DFT results

| Compound | System | Functional | Remark | NQCC C_Q for ¹⁷O [MHz] |
|---|---|---|---|---|
| InGaZnO₄ in the amorphous phase | O atom (bonded to 1 In and 2 Ga; 3.98 Å from the defect) at interstitial H (charge -1; as H on metal; nearest metals Ga at 1.7 Å, Zn at 1.7 Å, Ga at 3.0 Å, In at 3.3 Å and Ga at 3.4 Å) | HSE06 on r2SCAN geometries | such values missed their lab check; a learned potential made the glass; the structure isn't a minimum in HSE06; usually not the lowest form at this charge | 4.70 |